When BaTeF₆ in Fdd2 is calculated with r2SCAN, the ΔHf is -3.02 eV/atom.
When Cu₂ZnSnTe₂Se₂ in Fmm2 is calculated with r2SCAN+rVV10, the ΔHf is -0.33 eV/atom.
When stillwellite-type barium borophosphate is calculated with r2SCAN, the ΔHf is -2.91 eV/atom.
When Ag2SnF6 in P42/mnm is calculated with r2SCAN, the ΔHf is -2.06 eV/atom.
We ran r2SCAN on Ba3Ho2Cu2PtO10 in C2/m and found that its ΔHf is -2.43 eV/atom.
We ran r2SCAN on Pb₃ZrF₁₀ in Cmcm and found that its ΔHf is -3.12 eV/atom.
When Ba₃Sc₂MoO₉ in P-3m1 is calculated with r2SCAN, the ΔHf is -3.25 eV/atom.
When MgGaAlSe₄ in I-4 is calculated with r2SCAN+rVV10, the ΔHf is -1.04 eV/atom.
When LaNiO₂ in P4/mmm is calculated with r2SCAN, the ΔHf is -2.45 eV/atom.
When EuHg₂ in P6/mmm is calculated with r2SCAN, the ΔHf is -0.55 eV/atom.
We ran r2SCAN on K₄UO₂(PO₄)₂ in P4₂/nmc and found that its ΔHf is -2.70 eV/atom.
When junitoite (CaZn₂Si₂O₇·H₂O) is calculated with r2SCAN, the ΔHf is -2.36 eV/atom.